DFT results

Within optB88-vdW on rev-vdW-DF2 geometries, an ordered monolayer of the amine C8H19N (R-NH2 → RNH2*, R = octyl) on bare Cu2O(111) (3.23 molecules per nm², 1 per cell) (remark: not checked against measurements; a non-stoichiometric surface may be more stable; includes a rearrangement of the surface) is found to have a ΔE_rxn per molecule (vs uncoated surface + gas, negative if favourable) of -2.56 eV.
Within transition-state theory on rev-vdW-DF2//r2SCAN+rVV10, MoCl5 adsorbed on a full inhibitor layer of 3-hexyne (bound by hexyne + H* → C6H11*; 2.5 per nm²), less one molecule per cell, on a-HfO₂ (6.7 OH/nm²) (slab cell with a surface area of 1.19 nm²) (remark: not checked against measurements; one patch of a glass that a learned potential made; with estimated vibrations) is found to have an Arrhenius parameter Ea of molecular desorption at 400 °C of 1.06 eV, a base-10 logarithm of the rate constant for desorption of the intact molecule in s⁻¹ at 250 °C of 8.6, a base-10 logarithm of the rate constant for desorption of the intact molecule in s⁻¹ at 400 °C of 10.8 and a base-10 logarithm of the rate constant for desorption of the intact molecule in s⁻¹ at 550 °C of 12.3.
One impact of a neutral 25 eV F atom on bare Mo(110) (incident along the normal, aimed at a point 0.1 Å from the highest Mo atom, on a line that passes 0.10 Å from Mo at the top and 1.47 Å from Mo 2.1 Å below the top, slab at 0 K, at the moment of the greatest force on the projectile) was studied in r2SCAN+rVV10 on r2SCAN geometries (remark: not checked against measurements; one trajectory, not a mean), where its potential energy with respect to the substrate at rest and the projectile at infinite separation equals 20.77 eV.
Within scalar-relativistic r2SCAN, an isolated system of one neutral neon atom and one neutral technetium atom (lowest unrestricted SCF solution located) is found to have a ⟨S²⟩ at 0.2 Å of 3.75, a ⟨S²⟩ at 0.25 Å of 3.75, a ⟨S²⟩ at 0.3 Å of 3.75, a ⟨S²⟩ at 0.35 Å of 3.75, a ⟨S²⟩ at 0.4 Å of 3.76 and a ⟨S²⟩ at 0.45 Å of 3.76.